an O vacancy with added 2 F near the interface of monoclinic HfO2(001) on amorphous SiO2, 0.2 Å into the monoclinic HfO2 from interface 1 | DFT-HSE06 (remark: one site in one model; includes a wider rearrangement of the stack; not checked against measurements) | binding energy (positive if bound) relative to 2 separate atoms of interstitial F 4.7 Å into the amorphous SiO2 (Fermi level at the CBM of monoclinic HfO2) 1.28 eV